Computed values

| crystal | method | remark | result | experiment |
|---|---|---|---|---|
| Be(0001) (P6_3/mmc)/ScAlN2(010) (Pmc2_1) [wurtzite (10-10)] interface | r²SCAN+rVV10 | - | shortest distance across 1.58 Å; interface dipole 2.91 eV | - |
| ZrOs2 on a GaN(10-10) substrate | r²SCAN with HSE06 band edges | this method failed its lab check | electron barrier 0.87 eV; hole barrier 2.28 eV | - |
| Zr2Si on a Si(110) substrate, with Zn segregated at the interface | r2SCAN meta-GGA | - | interface energy 0.68 J/m² | - |
| P21/c Ag2SiS3(001) on R-3m TlSbTe2(10-14) | r²SCAN+rVV10 with HSE06 band edges | - | valence offset (film less substrate) -0.89 eV | - |
| Ge2Sb2Te5(0001) (P-3m1)/Pr2O3(01-11) (P-3m1) interface | r²SCAN+rVV10 | - | work of separation 0.40 J/m²; shortest distance across 3.14 Å; interface dipole 0.15 eV | - |
| PdSe2(001) (Pbca)/Cu2ZnSiTe4(001) (I-42m) junction | r²SCAN+rVV10 with HSE06 band edges | - | valence offset (film less substrate) -0.19 eV | - |
| Ga0.6875Al0.3125As/AlP0.125As0.875 (substrate: GaAs(001)) | HSE06 + SOC | - | electron barrier from the first layer into the second -0.201 eV; hole barrier from the first layer into the second 0.457 eV; theoretical first layer's gap 1.718 eV; theoretical second layer's gap 1.974 eV | - |
| TiW(111) (Fd-3m) [bcc (111)]/GaGeTe(0001) (R-3m) | r²SCAN+rVV10 with HSE06 band edges | this method failed a lab check: a barrier's change between two metals on one substrate | electron barrier 0.79 eV; hole barrier 0.01 eV | - |
| Mg2Sn(110) (Fm-3m)/Cu3TaTe4(110) (P-43m) junction | r²SCAN+rVV10 with HSE06 band edges | - | valence offset (film less substrate) 1.15 eV; conduction offset (film less substrate) -0.44 eV | - |
| crystalline Hf3Zr on amorphous HfSiO4 with 4.5 O/nm² between them | r²SCAN with HSE06 band edges | a learned potential made the glass; doubtful | hole barrier 4.814 eV | - |
| P63/mmc CrSb(10-10) on P-3m1 CaMg2N2(10-11) | r²SCAN+rVV10 with HSE06 band edges | this method failed a lab check: a barrier's change between two metals on one substrate | electron barrier 1.54 eV; hole barrier 1.77 eV | - |
| Ni(111)/corundum-type Al2O3(0001) interface | r²SCAN+rVV10 | this method failed a lab check: a work of adhesion's change between two substrates | work of separation 1.45 J/m²; work of adhesion (at most twice the metal's surface energy) 1.45 J/m²; contact angle 114 degrees | Ni on Al2O3: work of adhesion = 0.435 J/m² (polycrystal, sintered at 1000 C in H2) |